DFT results

We ran PBEsol on HSE06 geometries on O on C's site next to interstitial O in 4H-SiC [P63mc] (4H polytype, charge +1, spin 1/2, on the hexagonal site of C, about Cs symmetry, nucleus: C with 4 Si at 1.87 to 1.89 Å, 1.89 Å from the atom with the most spin) (remark: this charge is never the stable one) and found that its ¹³C isotropic hyperfine parameter a_iso is 27.0 MHz, its b(¹³C) (where A∥ = a + 2b) is 5.26 MHz and its spin density integrated over the atom's Voronoi cell is 0.066 electrons.